DFT results

intermetallic Pd₅AuIn₄ (space group #123), neutral Pd monovacancy (VPd) (next to 4 Au, 4 In and 6 Pd), 40-site supercell / r2SCAN / mean outward relaxation of the nearest neighbours around the defect -0.054 angstrom / largest displacement of a host atom 0.126 angstrom
europium aluminum germanide (EuAl₂Ge₂) (space group #164), neutral Al on the Eu site (AlEu), 30-site supercell / PBEsol+U / DOS near E_F (about ±0.4 eV) 0.229 states/eV per atom / spin polarization near the Fermi level 16.40 % / net μ_spin per cell 35.2 μ_B / maximum site-projected spin moment 6.730 μ_B